Simulation summary

GeAsP (Pmc2_1, No. 26) by optB86b-vdW → volume 23.6 Å3/atom
Ca3Ga2P4 (C2/c, No. 15) by r²SCAN → largest eigenvalue of κ_lat (r2SCAN, phonon BTE, T = 300 K) 2.34 W/(m·K), Λ at κ_cum/κ_L = 0.5 (r2SCAN phonon BTE, 300 K) 29.4 nm, directionally averaged lattice thermal conductivity κ_l at 300 K for a monoisotopic composition (Peierls–Boltzmann equation, r2SCAN) 2.12 W/(m·K), relative weight of four-phonon processes in the scattering of heat-conducting phonons at 300 K (r2SCAN Boltzmann transport) 14 %
PbICl (P4/nmm, No. 129) by G₀W₀@r2SCAN (with r2SCAN's spin-orbit coupling added) → calculated minimum direct band gap (G0W0+SOC) 3.32 eV, smallest vertical gap minus band gap by single-shot GW including spin-orbit effects 0.00 eV
LiH2AsO4 (Ama2, No. 40) by r2SCAN+rVV10 → magnetization M 0.00 μB per atom
KLiSeO3 (Cc), wavelength: 1064 by at 1064 nm, r2SCAN carried to HSE06's gap by Miller's rule → highest phase-matchable effective SHG coefficient at 1064 nm 0.67 pm/V, d_eff²/n³ for phase-matched SHG at 1064 nm 0.12 pm²/V², Kurtz–Perry effective NLO coefficient d_KP at a fundamental wavelength of 1064 nm 0.52 pm/V, maximum SHG coefficient d for parallel pump and harmonic polarizations at 1064 nm 0.94 pm/V
KMgAs (F-43m) by r²SCAN → calculated Kane energy E_P of the lowest direct interband transition 11.14 eV
LiBePdBr5 (Cm, No. 8) by r2SCAN+rVV10 → frequency of the lowest-lying optical mode 20 cm⁻¹, maximum phonon frequency ω_max at Γ (with NAC) 585 cm⁻¹, total hyperbolic bandwidth 140 cm⁻¹, lowest polar phonon frequency 50 cm⁻¹
LiAu2Bi (Cmcm, No. 63) by r²SCAN → volume 20.0 Å3/atom
ZnBe4S5 (P21) by strained cells' stresses (r2SCAN) → longitudinal (P-wave) modulus fed into AMSET 173 GPa
LiCaCd2 (Fm-3m, No. 225), wavelength: 350, thickness: 10 by GGA-PBEsol → plasma energy (minimum over polarisation directions) 6.09 eV, intermediate-to-maximum principal plasma frequency ratio 1, R(350 nm) 46 %, localised surface plasmon Q factor (−ε_1/ε_2) for 350 nm light 0.42, lightness index L* 89, CIELAB red–green component -2
Pb2GaNbO6 (Cmc2_1, No. 36) by HSE → calculated band-gap energy 3.22 eV
Bi4Si9O24 (P-6, No. 174) by r²SCAN → magnetization M 0.00 μB per atom